According to r²SCAN, VPt8 (space group I4/mmm) has a net magnetization of 0.013 T and a Fermi-level spin polarization of 13 %.
At the r²SCAN level, L21 AlMnCo2 shows a net magnetization of 1.06 T and a Fermi-level spin polarization of 37 %. As measured, it has a saturation magnetisation of 0.988 T (bulk).
According to r²SCAN+U, VZnO3 (space group Cmcm) has a net magnetization of 0.17 T.
At the r²SCAN+rVV10 level, C12H8CoN10 (space group C2/m) shows a net magnetization of 0.033 T.
According to r²SCAN+rVV10, C8H12CoN2O4S (space group Pmc21) has a net magnetization of 0.14 T.
According to r²SCAN+U, VMg30CaO32 (space group P4/mmm) has a net magnetization of 0.058 T.
According to r²SCAN, ZnCu2O4 (space group Fd-3m) has a net magnetization of 0.66 T.
At the r²SCAN level, IrLaSr2O6 (space group P21/c) shows a net magnetization of 0.16 T and a Fermi-level spin polarization of -100 %.